{"compound": "Y4Au3Zn", "space_group": "P4/mmm", "system": "Mg_Zn, 1 in 4", "method": "PBEsol", "density of states within about 0.4 eV of the Fermi level [states/eV per atom]": 0.743}
{"compound": "TaTi2O6", "space_group": "P-31m", "method": "SevenNet-0 (machine-learned potential)", "bulk modulus [GPa]": 225}